Simulation summary

At the PET-OMat-S (machine-learned potential) level, ScFeB2O6 (#148) (remark: not the ground state) shows a bulk modulus B0 of 167 GPa.
At the DFT-LDA level, intermetallic Na2IrNi (#160) (remark: doubtful: it includes the strain energy of another functional's geometry) shows a heat of formation of 0.44 eV per atom.